DFT results

| formula | space group | system | theory | remark | CBM effective mass [m_e] | lab value |
|---|---|---|---|---|---|---|
| BeCdSSe | P3m1 | -0.75% biaxial strain in the (0001) plane | PBEsol | - | 0.15 | - |
| anatase (titanium(IV) oxide) | - | under an applied pressure of 2.5 GPa | PBEsol | - | 0.55 | TiO2 (anatase, I41/amd) at ambient pressure: electron mass 1 m_e (single crystal) |
| B1 strontium monosulfide | - | uniaxial strain ε = +2.4% along [111] | r2SCAN | - | 0.41 | - |
| zinc-blende CdS | F-43m | at 6 GPa | PBEsol | - | 0.12 | CdS (wurtzite, zincblende) at ambient pressure: electron mass 0.21 m_e (300 K) |
| hexagonal La2O3 | P-3m1 | -3.6% uniaxial strain along [0001] | WC | - | 1.20 | - |
| tetragonal BGaP2 | P-4m2 | - | mBJ | - | 0.28 | - |
| zinc-blende indium monophosphide | F-43m | uniaxial strain ε = -1.2% along [111] | mBJ | - | 0.12 | unstrained InP (F-43m): electron mass 0.077 m_e (at Γ) |
| cubic MgS2 | Pa-3 | - | PBEsol | - | 0.70 | - |
| rock-salt barium monosulfide | - | - | r²SCAN+D3(BJ) | - | 0.43 | - |
| tetragonal PtS (platinous sulfide) | P42/mmc | uniaxial strain ∥ [001]: -2.25%, transverse dimensions constant | PBE | - | 1.08 | - |
| GeC | R-3m | +3% uniaxial strain along [1-100] | PBEsol | doubtful | 0.34 | - |
| tetragonal ScAlN2 | P-4m2 | under biaxial strain of +1.5% in the (100) plane | GLLB-SC | - | 0.66 | - |
| half-Heusler TaFeSb | F-43m | - | LDA | - | 0.33 | - |
| anti-CdCl2-type cesium monoxide | - | under an applied pressure of 1.5 GPa | PBEsol | - | 0.33 | - |
| cubic CsK3I4 | Pm-3m | - | PBEsol+D3 | - | 0.33 | - |
| trigonal Li2ZrN2 (lithium zirconium nitride) | P-3m1 | under biaxial strain of -0.8% in the (0001) plane | PBE | - | 0.68 | - |